Simulation summary

r2SCAN gives the (11-20) face of Sr3Ni3Ga4 in R3m (10.3 Å film) a near-Fermi-level density of states (DOS, window half-width ≈ 0.2 eV) of 0.693 states/eV per atom. r2SCAN predicts that the (11-20) face of Mo2Ru4CuAl in R-3m (8.5 Å film) has a near-Fermi-level density of states (DOS, window half-width ≈ 0.2 eV) of 0.619 states/eV per atom. r2SCAN predicts that the (101) face of Hf4CuP in P4/mcc (6.0 Å film) has a near-Fermi-level density of states (DOS, window half-width ≈ 0.2 eV) of 0.973 states/eV per atom. SOGGA gives Co2Pd2Ni3 in Imm2 a near-Fermi-level density of states (DOS, window half-width ≈ 0.2 eV) of 1.146 states/eV per atom, a spin polarisation near the Fermi level of -74.29 % and a maximum spin magnetic moment on a single atom of 1.884 μ_B. r2SCAN predicts that the (11-20) surface of RuCu in P-6m2 (5.2 Å film) has a near-Fermi-level density of states (DOS, window half-width ≈ 0.2 eV) of 1.177 states/eV per atom. HSE06+D3(BJ) predicts that a sheet of MgZnBi in C2/m (2 layers) has a near-Fermi-level density of states (DOS, window half-width ≈ 0.2 eV) of 0.156 states/eV per atom. HSE06 predicts that a (100)-oriented film of BaFeSi3 (about 8 Å thick (on the ordered crystal's own axes), with Ni for the outermost Fe) has a near-Fermi-level density of states (DOS, window half-width ≈ 0.2 eV) of 0.378 states/eV per atom. PBEsol gives the (100) face of Ni2InSn2 in Pmmn (6.6 Å film) a near-Fermi-level density of states (DOS, window half-width ≈ 0.2 eV) of 0.504 states/eV per atom. HSE06 gives Cu2I3 in Cc a near-Fermi-level density of states (DOS, window half-width ≈ 0.2 eV) of 0.664 states/eV per atom. rev-vdW-DF2 predicts that the (100) face of RuWO5 in Pmma (5.8 Å film) has a near-Fermi-level density of states (DOS, window half-width ≈ 0.2 eV) of 0.635 states/eV per atom. MS0 gives the (111) face of Ca2Rh in Fm-3m (7.9 Å film) a near-Fermi-level density of states (DOS, window half-width ≈ 0.2 eV) of 0.778 states/eV per atom. HSE06 predicts that the (110) face of V8Mo3 in C2/m (7.9 Å film) has a near-Fermi-level density of states (DOS, window half-width ≈ 0.2 eV) of 0.727 states/eV per atom.